Computed values

Within LDA, Ti2AlN in No. 166 is found to have an in-plane ρλ product of 16.47 10⁻¹⁶ Ω m², a ρ × λ parallel to the c axis of 14.44 10⁻¹⁶ Ω m² and an energy difference ΔE with respect to the P63/mmc phase of 63.36 meV atom⁻¹.